Calculated properties

PBEsol predicts that La3Y2Si2O12 (C2/m) has an average volume per atom of 13.2 Å^3/atom. HSE06 gives Cr2Pt4NiPd (I4/mmm) a formation energy of -0.36 eV/atom. r2SCAN predicts that Sc2ZnO4 (R3m) (pressurized to 4 GPa) has an average volume per atom of 11.9 Å^3/atom. r²SCAN+rVV10 predicts that B3N2As (R32) (lattice parameters set to B3N2P values) has a mean nearest-neighbor separation of 1.548 Å and a mean bond length between the As site and its 3 nearest neighbours of 2.005 Å. PBEsol predicts that V2CuPd5 (I4/mmm) has a K0 of 202 GPa. PBEsol predicts that Cd4SbAsCl2 (I-4) has an effective mass of electrons of 0.07 m_0. BEEF-vdW predicts that AgGeP (R3m) has a K0 of 53 GPa. rVV10 predicts that MgVI4 (R-3m) has an average volume per atom of 33.5 Å^3/atom. HSE06 gives Sn3Pb3Si2 (P3m1) (ε_biax = -0.5% in the (0001) plane) a DOS within ~0.2 eV of EF of 0.165 states/eV per atom, a strain energy per atom of 0.538 meV atom⁻¹ and an average in-plane stress (tensile positive) of -0.479 GPa. PBEsol gives TiAg5 (P4/mmm) a product of resistivity and electron mean free path in the ab plane of 8.477 10⁻¹⁶ Ω m², a bulk resistivity × MFP, c direction of 13.87 10⁻¹⁶ Ω m², a ν (Hill average) of 0.386, a longitudinal sound velocity vl (polycrystalline) of 4.060 km s⁻¹, a transverse acoustic velocity vT in polycrystalline form of 1.751 km s⁻¹ and a ΘD (elastic) of 231.1 K. mBJ gives ordered AlP0.25As0.5Sb0.25 (P-42m) a harmonic average of the effective mass of holes over crystal directions of 0.312 m_0. r²SCAN-L gives RbLiCdO2 (C2/m) (+2% biaxial strain in the (001) plane) a theoretical VBM–CBM gap of 1.42 eV. PBEsol gives K2CdGeS4 (C2) an average volume per atom of 26.4 Å^3/atom. PBEsol predicts that YLa (P-6m2) has a ΘD (elastic) of 178.7 K. r2SCAN predicts that TaAgGe2 (P4/nmm) has a resistivity ρ at 300 K of 51.2 μΩ-cm. GFN1-xTB (tight binding) predicts that ordered In0.8Al0.2N (Imm2) (+2.4% strain along the [010] axis, no transverse cell relaxation) has a softest optical mode frequency at q = 0 (negative if unstable) of 62.02 cm-1. B3PW91 predicts that CsTlZrF6 (P312) has a theoretical minimum direct energy gap of 7.036 eV. PET-OMAD-S (machine-learned potential) gives Ag3BiS4 (I-42m) a softest optical mode frequency at q = 0 (negative if unstable) of 35.81 cm-1. r2SCAN gives AgCuGa2Te3S (Cm) (+3% biaxial strain in the (001) plane) a largest Cu–ligand distance in the first coordination shell of 2.278 Å and an ε⊥ (normal to the (001) plane) of -3.666 %. PBEsol gives LaPt2Ag3 (P6/mmm) a K0 of 132 GPa. SevenNet-0 (machine-learned potential) predicts that NbGa (Cmcm) (ε_biax = -1.5% in the (010) plane, all other strains zero) (remark: without LO-TO splitting) has a highest phonon wavenumber at q = 0 (without LO–TO splitting) of 292 cm-1. MACE-MPA-0 (machine-learned potential) gives CdSiPSb (I2_12_12_1) (remark: without LO-TO splitting) a highest phonon wavenumber at q = 0 (without LO–TO splitting) of 352 cm-1. r2SCAN gives Ba2BiSbO6 (C2/m) (+3% uniaxial strain along [100]) a strain energy per atom of 7.066 meV atom⁻¹ and a longitudinal stress in uniaxial tension (+) or compression (−) of 4.704 GPa. SevenNet-0 (machine-learned potential) gives ordered SrGa0.5Al3.5 (P-4m2) a formation energy of -0.26 eV/atom.